With ωB97M-V/SMD//B3LYP-D4 with no outer waters, we obtain for [NbO(HSO4)(SO4)(H2O)3](aq) (pentagonal bipyramidal, singlet, ligand bound by 3 sulfuryl O, protonated at sulfuryl O; ligand, in any protonation state: sulfate) a lowest Wiberg bond order from Nb to the ligand's sulfuryl O of 0.27, a highest Wiberg bond order from Nb to the ligand's sulfuryl O of 0.52, a niobium–oxo Wiberg bond order (WBO) of 2.00, a lowest Nb–OH2 Wiberg bond index of 0.39 and a maximum Nb–OH₂ Wiberg bond index of 0.41.